Compound & Symmetry & Method & Unscreened plasma energy of the conduction electrons [eV] & Minimum unscreened plasma energy over polarizations [eV] & Energy of the lowest plasmon mode [eV] & −Re(ε)/Im(ε) at a wavelength of 633 nm & Fraction of incident sunlight absorbed by an opaque specimen [%] & Fraction of daylight transmitted by a 10-nm-thick film [%] \\
\hline
tetragonal Y$_5$CuAu$_4$ & P4/mmm, No. 123 & r²SCAN & 4.99 & 4.43 & 12.04 & 0.64 & 38 & 54 \\